DFT results

DFT (r2SCAN) gives Ta18HgGe11 (C2) an incompressibility of 203 GPa.
DFT (r2SCAN) predicts that In5As3S3 (Cm) has a net spin moment of 0.0 Bohr magnetons per atom.
DFT (r2SCAN) predicts that BaGe7N10 (Pc) has a calculated density of 5.21 g/cm³, an energy relative to the most stable decomposition products of 29 meV per atom and a cohesion energy of 4.57 eV per atom.
DFT (r2SCAN) predicts that ordered CuIn0.5Al0.5SeS (P1) has an incompressibility of 73 GPa.
r²SCAN+rVV10 gives LiInSe2 (Pna21) a net spin moment of 0.0 Bohr magnetons per atom.
DFT (r2SCAN) gives the (10-11) surface of Lu5Ga3 (P63/mcm) a surface energy γ of 1.3 J m⁻².
DFT (r2SCAN) gives BaPt2SnBi (P4/nmm) a calculated density of 11.21 g/cm³, an energy relative to the most stable decomposition products of 30 meV per atom, a cohesion energy of 4.55 eV per atom and a density of states at the Fermi level of 0.49 per eV per atom.
the study of doping limits (r²SCAN, against HSE06's band edges) predicts that spinel Y2MgS4 has an n-type doping limit below the conduction band minimum of -0.69 eV, an EF − EV at the p-type doping limit of 0.79 eV and a lower of the n-type and p-type doping limits of -0.69 eV.
DFT (r2SCAN) gives rock-salt ScC (Fm-3m) a calculated density of 3.70 g/cm³, a cohesion energy of 6.07 eV per atom and a density of states at the Fermi level of 0.676 per eV per atom. When it is measured, the density is 3.59 g/cm³.
DFT (r2SCAN) gives Be_i in CuGe64 (R-3m) (remark: with the framework broken) a binding energy of a single interstitial Be atom of -2.15 eV.
r²SCAN+rVV10 predicts that Y2RuO6 (P2_1/c) has a calculated density of 5.53 g/cm³, an energy relative to the most stable decomposition products of 85 meV per atom and a cohesion energy of 6.21 eV per atom.
DFT (r2SCAN) gives LiGaGe2Se6 (Cc) a calculated density of 4.25 g/cm³, an energy relative to the most stable decomposition products of 12 meV per atom and a cohesion energy of 3.33 eV per atom. Measurements on LiGaGe2Se6 (orthorhombic, Fdd2) find a density of 4.384 g/cm³ (93 K, X-ray density).
r²SCAN+rVV10 gives Rh3TlSnS2 (R-3m) a formation enthalpy of -0.5 eV per atom.
a hydrogen-like model (on r²SCAN's band mass) gives Na_i in BaZn2O3 (Immm) (remark: a hydrogen-like estimate) a position of the defect's donor level below E_CBM of 0.01 eV and a depth of the deepest CTL from the closest band edge of 0.01 eV.
DFT (r2SCAN) predicts that Zr3Pd4 (R-3) has a cell volume per atom of 18 Å3/atom.
DFT (r2SCAN) gives Mg7Sn3O2 (Cmmm) a cell volume per atom of 18 Å3/atom.
DFT (r2SCAN) predicts that Ba6Ge5N2 (Pmmn) has a shear modulus of 23 GPa and a modulus of elasticity of 58 GPa.
DFT (r2SCAN) predicts that In2V2O7 (Fd-3m) (remark: the magnetic order is undecided) has a largest atom-resolved magnetic moment of 0.80 Bohr magnetons, a saturation magnetisation μ_0M_s of 0.20 T, a magnitude of the spin polarisation P at the Fermi energy of 97 % and an energy by which FM order is favored over the best competing order of 1 meV per magnetic atom.
RPBE gives a (1 0 -1) slab of Fe3Ga3Si2 (P-1) a DFT-RPBE adsorption energy E_ads of O of -0.52 eV, a DFT-RPBE adsorption energy E_ads of N of 0.23 eV and a nitrogen adsorption energy minus oxygen adsorption energy calculated with the RPBE functional of 0.745 eV.
r²SCAN+U gives ZnW2O6 (Pmn21) an incompressibility of 159 GPa.
DFT (r2SCAN) predicts that Mg3Ag4Ga (R-3m) has a formation enthalpy of -0.2 eV per atom.
r²SCAN+rVV10 predicts that ordered Cd0.2Zn0.8S (R3m) has a shear modulus of 29 GPa and a modulus of elasticity of 78 GPa.
r²SCAN+U predicts that Sr2CuIrO6 (I4/m) has a shear modulus of 54 GPa and a modulus of elasticity of 144 GPa.
DFT (r2SCAN) gives AcNi2 (P6/mmm) a calculated density of 9.25 g/cm³, an energy relative to the most stable decomposition products of -11 meV per atom, a cohesion energy of 4.49 eV per atom and a density of states at the Fermi level of 0.37 per eV per atom.